Computed values

DFT (r2SCAN) predicts that the (100) surface of CuVMo3S8 (Pnma) has an ionization energy of 4.8 eV.
r2SCAN+rVV10 gives the (10-14) face of Gd1 K1 O2 (R-3m) an ionization energy of 3.8 eV.
DFT (r2SCAN) predicts that the (01-12) surface of Sr9Sn3O2 (P-3m1) has an ionization energy of 2.0 eV.
r2SCAN+rVV10 predicts that the (001) face of Ag1 Al1 Te4 Zn2 (P-42m) has an ionization energy of 5.3 eV.
DFT (r2SCAN) predicts that the (0001) face of B2 Se3 (R32) has an ionization energy of 6.2 eV.
r2SCAN+rVV10 gives the (001) surface of anti-Ruddlesden-Popper Sr4Sb2O (I4/mmm) an ionization energy of 3.5 eV.
r2SCAN+rVV10 predicts that the (010) face of Al3 N4 Y1 (Cm) has an ionization energy of 4.2 eV.
DFT (r2SCAN) predicts that the (130) face of ordered Ge0.5Si0.5O2 (C2/c) has an ionization energy of 8.0 eV.